Simulation summary

HSE06-D3(BJ)//r²SCAN+rVV10 with a CCSD(T) cluster correction gives the reaction O-H* + BH3 → O-BH2* + H2 (first ligand exchange) on α-cristobalite SiO2(101) with a single-silanol density of 4.9 nm⁻² (1.63 nm² supercell) (remark: r2SCAN+rVV10 missed its lab check on barriers) a ΔE‡ relative to the adsorbed reactants of 1.07 eV, a TS energy relative to isolated reactants of 0.25 eV and a reverse barrier from the adsorbed products of 1.65 eV.